Simulation summary

Task: estimate the r²SCAN0 result for Sr3Mg2Ag2As4 in P-3m1.
Answer: calculated electronic band gap 1.7 eV

Task: estimate the r2SCAN result for hexagonal TiZnIn in P6₃/mmc, no. 194.
Answer: incompressibility 105 GPa

Q: What does optB86b-vdW give for triclinic C₄₈H₂₀I₄ in P1̄, no. 2 (remark: doubtful: it includes the strain energy of another functional's geometry)?
A: The formation energy from the elements is 0.0 eV per atom.

Q: What does GLLB-SC give for AlAu3O6 in C2/m?
A: The calculated Eg (direct) is 1.982 eV.

Q: What does r²SCAN+rVV10 give for Mg3Ni2In2 in R-3m?
A: The formation energy from the elements is -0.2 eV per atom.

Task: estimate the PBEsol result for orthorhombic CrAs₂ in Pnnm, no. 58 (AFM ↑↑↓↓).
Answer: electronic density of states near the Fermi level (within about 0.4 eV) 0.503 states/eV per atom, maximum local spin moment 1.837 Bohr magnetons and energy relative to the ferromagnetically initialized state 38.96 meV per Cr atom

Task: estimate the rVV10 result for Pt4SSe6Te in P3m1.
Answer: volume per atom 22 Å3/atom

Task: estimate the r2SCAN result for monoclinic ScCu₅Au₄ in C2/m, no. 12.
Answer: volume per atom 15 Å3/atom

Task: estimate the LDA (VWN) result for tetragonal Mn₂PtPdNi₂ in P4/mmm, no. 123.
Answer: calculated electronic band gap 0.0 eV

Q: What does WC give for tetragonal Ca₃Ag₂Sn in P4/mmm, no. 123?
A: The electronic density of states near the Fermi level (within about 0.2 eV) is 0.539 states/eV per atom.

Q: What does r2SCAN give for tetragonal RuAl₂ in I4/mmm, no. 139?
A: The unit-cell parameter a is 3.121 Å, the lattice constant c is 8.439 Å, the density ρ is 6.262 g cm⁻³, the average nearest-neighbor distance ⟨dNN⟩ is 2.584 Å, the shortest center-to-vertex distance in the Ru coordination polyhedron is 2.584 Å and the longest Ru–neighbour distance in the first coordination sphere is 3.121 Å.
As measured, RuAl2 (Fddd) has a density of 6.206 g/cm³ (X-ray).

Q: What does PBEsol give for tetragonal MnFeCoNi in I4̄m2, no. 119?
A: The magnetic moment is 1.0 μ_B/atom.
Experimentally, MnFeCoNi (fcc, Fm-3m) has a saturation moment per atom of 0.19 μB (as-cast, not at 0 K).

Q: What does r²SCAN+D3(BJ) give for trigonal Nb₃TeI₇ in P3m1, no. 156 (-0.8% uniaxial strain parallel to [112̄0])?
A: The energy relative to the unstrained structure is 0.584 meV per atom and the uniaxial stress σ (positive in tension) is -0.671 GPa.

Q: What does r²SCAN+D3(BJ) give for VPt2Se3Te3 in P31m?
A: The electronic density of states near the Fermi level (within about 0.2 eV) is 0.515 states/eV per atom, the spin polarization near the Fermi level is 66.42 % and the maximum local spin moment is 1.764 Bohr magnetons.

Task: estimate the PET-OMat-S (machine-learned potential) result for tetragonal Zr₂PtIr₃Si₄ in P4̄m2, no. 115 (fixed Zr₂PtNi₃Si₄ cell).
Answer: second-order elastic constant C44 74.74 GPa, polycrystalline Poisson's ratio ν (Hill average) 0.392, speed of sound (longitudinal, polycrystalline) 5.909 km/s, isotropic aggregate VS 2.493 km/s and θD from elastic constants 345.8 K

Task: estimate the HSE06+D3 result for triclinic C₇H₉NO₂S in P1, no. 1 (remark: doubtful).
Answer: hole eff. mass (directional harmonic avg.) 4.248 mₑ

Q: What does CAM-B3LYP give for C3H9ClGe in P21/m?
A: The calculated electronic band gap is 9.7 eV.

Task: estimate the PBEsol result for orthorhombic YZn₂AlGa in Pma2, no. 28.
Answer: formation energy from the elements -0.4 eV per atom

Task: estimate the DD-r²SCANH+SOC result for triclinic C₇H₈O₂Te in P1̄, no. 2.
Answer: calculated electronic band gap 4.4 eV

Q: What does HSE06@PBE give for tetragonal Hf₂GeSiO₈ in I4̄, no. 82 (under biaxial strain of +0.5% in the (001) plane)?
A: The calculated electronic band gap is 6.5 eV.

Task: estimate the LDA result for orthorhombic Al₅GaP₅As in Pmm2, no. 25 (sheared by +2.25% between the [001] and [010] axes).
Answer: hole eff. mass (directional harmonic avg.) 0.309 mₑ

Task: estimate the PBEsol result for ScPtSi in I41md.
Answer: calculated electronic band gap 0.0 eV

Q: What does MACE-MPA-0 (machine-learned potential) give for tetragonal Be₂SnGeBi₄ in I4̄, no. 82 (remark: without LO-TO splitting)?
A: The ω_max(Γ) is 416 cm-1.

Q: What does PET-OMat-S (machine-learned potential) give for tetragonal UCuSb₂ in P4/nmm, no. 129?
A: The volume per atom is 23 Å3/atom.

Task: estimate the r²SCAN+D3(BJ) result for monoclinic C₃₁H₁₉N₃ in Cc, no. 9 (at a pressure of 1.5 GPa).
Answer: conduction-band effective mass 4.88 mₑ

Task: estimate the r2SCAN result for orthorhombic TiCo₄Ga₃ in Pmmm, no. 47 (fixed MnCo₄Ga₃ cell).
Answer: average nearest-neighbor distance ⟨dNN⟩ 2.477 Å and ⟨d⟩ from the Ti site to its 8 NNs 2.477 Å

Task: estimate the r²SCAN+D3(BJ) result for trigonal TiMo₂S₂Se₄ in P3m1, no. 156 (-3% uniaxial strain parallel to [11̄00]).
Answer: electronic density of states near the Fermi level (within about 0.2 eV) 0.208 states/eV per atom, energy relative to the unstrained structure 9.841 meV per atom and uniaxial stress σ (positive in tension) -5.085 GPa

Q: What does PBEsol give for monoclinic BaPb₅O₆ in C2/m, no. 12?
A: The formation energy from the elements is -1.3 eV per atom.

Q: What does PET-OMAD-S (machine-learned potential) give for Ti4Ru3Cu in C2/m?
A: The GH is 75.27 GPa, the aggregate Young's modulus Y (VRH) is 198.7 GPa, the maximum zone-centre vibrational frequency of the computational cell is 291.4 cm-1, the energy difference ΔE with respect to the Pmmm ordered configuration is -0.354 meV per atom, the polycrystalline Poisson's ratio ν (Hill average) is 0.320 and the speed of sound (longitudinal, polycrystalline) is 5.881 km/s.

Q: What does r2SCAN give for Ag2Al2S2TeSe in P1 (P1 order with 50% unlike pairs)?
A: The volume per atom is 24 Å3/atom.

Q: What does optB88-vdW give for Au3Cu in Pm-3m (+2% biaxial strain in the (111) plane) (remark: doubtful)?
A: The electronic density of states near the Fermi level (within about 0.2 eV) is 0.302 states/eV per atom and the avg. Fermi velocity vF is 9.001 10⁵ m/s.

Task: estimate the PBEsol result for tetragonal TaRhCo₂ in P4/mmm, no. 123.
Answer: lowest optical-branch frequency at the BZ center (negative for an imaginary mode) 139.1 cm-1